{"formula": "Mg₂BaO₃", "sg": "Immm, No. 71", "xc": "MACE-MPA-0 (machine-learned potential)", "energy of formation [eV per atom]": -2.72}
{"formula": "CdZnBa₃Sb₄", "sg": "Cm, No. 8", "xc": "r2SCAN", "energy of formation [eV per atom]": -0.94}
{"formula": "Al₄Zr₃Hf", "sg": "Cm, No. 8", "xc": "r2SCAN", "energy of formation [eV per atom]": -0.51}
{"formula": "LiNa₂PSe₄", "sg": "I4̄, No. 82", "xc": "r2SCAN", "energy of formation [eV per atom]": -0.90}
{"formula": "NbRuZn", "sg": "P63/mmc", "xc": "LDA", "energy of formation [eV per atom]": 0.13}
{"formula": "Na2Be2SbAs", "sg": "P-6m2", "case": "1 + 1 superlattice", "xc": "r2SCAN", "energy of formation [eV per atom]": -0.38}
{"formula": "InLaSi", "sg": "Pmmm, No. 47", "xc": "HSE06", "remark": "doubtful: it includes the strain energy of another functional's geometry", "energy of formation [eV per atom]": -0.60}
{"formula": "InCu₂Ag", "sg": "Ama2, No. 40", "xc": "LDA", "remark": "doubtful: it includes the strain energy of another functional's geometry", "energy of formation [eV per atom]": 0.04}